Simulation summary

compound, space group, functional, E_f [eV/atom], measured
HfN, P63/mmc, DFT (PBEsol), -1.89, "HfN (cubic, Fm-3m): formation enthalpy -1.913 eV/atom"